Simulation summary

monoclinic yttrium niobate (C2/m) / LDA (remark: doubtful) / hole mass (harmonic mean over directions) 8.176 m_e
BeCd2O3 (Imm2) / PBEsol (remark: doubtful) / hole mass (harmonic mean over directions) 0.329 m_e
tetragonal AlInPSb (P-4m2) / r²SCAN / hole mass (harmonic mean over directions) 0.169 m_e / shear modulus (Hill average) 32.98 GPa / Young's modulus (Hill average) 83.95 GPa / elastic constant C11 113.5 GPa / elastic constant C12 25.59 GPa
orthorhombic Au₂CaGeS₄ (I222) / PBEsol (remark: doubtful: it relaxed to a cell whose proportions differ from the given one's by over 8%) / hole mass (harmonic mean over directions) 0.509 m_e
monoclinic Ca₄Ba₂Se₅S (C2) / PBEsol+D3(BJ) / hole mass (harmonic mean over directions) 0.425 m_e
monoclinic CdMg₃S₃Se (Cm) / TASK / hole mass (harmonic mean over directions) 0.769 m_e
Pb4CdSnS6 (P-3m1) / r²SCAN / hole mass (harmonic mean over directions) 0.237 m_e
hexagonal ZnLaMg₂P₃ (P6₃/mmc) / r²SCAN / hole mass (harmonic mean over directions) 0.287 m_e
tetragonal ZnK₂O₂ (I4/mmm) / r²SCAN (remark: doubtful) / hole mass (harmonic mean over directions) 2.598 m_e
AgAuBr2Cl2 (P-1) / HSE06+D3(BJ) / hole mass (harmonic mean over directions) 1.038 m_e / energy of mixing from AgAuCl4 and AgAuBr4 in the C2/c structure 3.140 meV/atom
YSc2AlInN5 (Cm) / PBEsol / hole mass (harmonic mean over directions) 0.643 m_e / shear modulus (Hill average) 110.0 GPa / Young's modulus (Hill average) 276.4 GPa / highest zone-centre vibration of the computed cell 635.7 cm⁻¹ / Poisson's ratio (Hill average) 0.257 / longitudinal speed of sound in a polycrystal 7.745 km/s
rhombohedral ZnLi₄As₂ (R-3m) / PBEsol / hole mass (harmonic mean over directions) 0.534 m_e / shear modulus (Hill average) 12.70 GPa / Young's modulus (Hill average) 33.51 GPa / elastic constant C11 67.65 GPa / elastic constant C12 9.83 GPa
Cs2CdZrO4 (I-4) / AK13 (remark: doubtful) / hole mass (harmonic mean over directions) 2.838 m_e
rhombohedral SrLi₄As₂ (R-3m) / PBEsol / hole mass (harmonic mean over directions) 0.339 m_e / shear modulus (Hill average) 33.85 GPa / Young's modulus (Hill average) 78.97 GPa / elastic constant C11 96.97 GPa / elastic constant C12 16.78 GPa
rhombohedral KBrF₂ (R-3m) / r²SCAN / hole mass (harmonic mean over directions) 2.244 m_e
hexagonal ZnCsAs (P-6m2) / PBEsol / hole mass (harmonic mean over directions) 0.156 m_e / shear modulus (Hill average) 21.80 GPa / Young's modulus (Hill average) 53.81 GPa / elastic constant C11 87.18 GPa / elastic constant C12 28.43 GPa
ZnCd4S4Te (I-4) / PBEsol / hole mass (harmonic mean over directions) 0.261 m_e / shear modulus (Hill average) 18.98 GPa / Young's modulus (Hill average) 51.43 GPa / elastic constant C11 80.01 GPa / elastic constant C12 45.31 GPa
monoclinic Au₃Na₃H₄F₂ (Cm) / vdW-DF2 / hole mass (harmonic mean over directions) 2.551 m_e
tetragonal PbCs₂Cl₂At₂ (I4/mmm) / MS2 / hole mass (harmonic mean over directions) 0.820 m_e
tetragonal AgCsS (P4/nmm) / TASK (remark: doubtful) / hole mass (harmonic mean over directions) 1.049 m_e
orthorhombic WMg₂O₅ (Cmcm) / r2SCAN+D3(BJ)-ATM / hole mass (harmonic mean over directions) 1.783 m_e
monoclinic ThCdRb₂Se₄ (P2/m) / r2SCAN+D3(BJ)+SOC / hole mass (harmonic mean over directions) 0.698 m_e
tetragonal ZnNaCsS₂ (I-4m2) / LDA+U / hole mass (harmonic mean over directions) 0.740 m_e / shear modulus (Hill average) 18.14 GPa / Young's modulus (Hill average) 45.97 GPa / elastic constant C11 64.06 GPa / elastic constant C12 25.62 GPa
CsBaCO3F (P-6m2) / PBEsol (remark: doubtful) / hole mass (harmonic mean over directions) 4.653 m_e
monoclinic PbK₆GeSe₆ (Cm) / WC (remark: doubtful) / hole mass (harmonic mean over directions) 0.641 m_e
monoclinic Zn₃CdS₂Se₂ (Pm) / MGGAC / hole mass (harmonic mean over directions) 0.458 m_e
orthorhombic Cd₂Hg₂SeTe₃ (Fmm2) / r²SCAN (remark: doubtful: the gap is so narrow that the bands may be inverted) / hole mass (harmonic mean over directions) 0.059 m_e
Ca3AsBrCl2 (P4/mmm) / rVV10 / hole mass (harmonic mean over directions) 0.380 m_e / shear modulus (Hill average) 25.71 GPa / Young's modulus (Hill average) 63.40 GPa / elastic constant C11 91.23 GPa / elastic constant C12 11.63 GPa
hexagonal SrLiSb (P-6m2) / PBEsol+D3(BJ) (remark: doubtful: the gap is so narrow that the bands may be inverted) / hole mass (harmonic mean over directions) 0.395 m_e
orthorhombic Ga₄InAlPAs₅ (Pmm2) / PBEsol / hole mass (harmonic mean over directions) 0.110 m_e / shear modulus (Hill average) 40.38 GPa / Young's modulus (Hill average) 101.5 GPa / highest zone-centre vibration of the computed cell 356.8 cm⁻¹ / energy of mixing from In2Ga4PAs5 and Al2Ga4PAs5 in the Pmm2 structure 5.222 meV/atom / Poisson's ratio (Hill average) 0.257
tetragonal Ga₃CuAs₂Se₂ (P-4m2) / r²SCAN / hole mass (harmonic mean over directions) 0.134 m_e
rhombohedral InSbGeSe₄ (R3m) / rVV10 / hole mass (harmonic mean over directions) 0.389 m_e